DFT results

## SnSSe, nanosheet
MS2 results
CBM depth below vacuum: 5.22 eV